With PBE+D3(BJ), we obtain for an atomically thin sheet of PdTaNbS₆ (Cm, No. 8) (1L) a work function of 5.53 eV. Calculations on Si substituting for Al in TiTaAlC (P-3m1) (1 in 8) with r2SCAN+SOC yield a near-Fermi-level density of states (DOS, window half-width ≈ 0.4 eV) of 0.303 states/eV per atom. With DFT-HSE06, we obtain for a sheet of 4H-SnS2 (P63mc) (1 layer) a conduction band minimum below the vacuum level of 4.92 eV. In the lab, SnS2 (P-3m1) shows an electron affinity of 4.16 eV (single crystal, 300 K, slight surface contamination, possible band bending, XPS and IPES). Calculations on ordered WGe₀.₅Si₁.₅ (P4mm, No. 99) with DFT-PBE yield an a of 3.259 angstrom, a cell parameter along the c axis of 7.985 angstrom, a ρ of 10.27 g/cm³, a mean nearest-neighbour distance of 2.616 angstrom and a minimum interatomic distance of 2.592 angstrom.